First-principles data

r2SCAN run on ZrScNi7 (Cm) finished: mean first-shell distance ⟨R⟩ for the Ni site = 2.538 Å
r2SCAN run on Ni4FeGa5 (P4/mmm), constrained to the Ru4FeGa5 lattice (remark: doubtful: the result may have an error that comes from the set-up or the analysis) finished: mean first-shell distance ⟨R⟩ for the Ni site = 2.707 Å
r2SCAN run on RuIrNi3Al5 (Cm) finished: mean first-shell distance ⟨R⟩ for the Ni site = 2.557 Å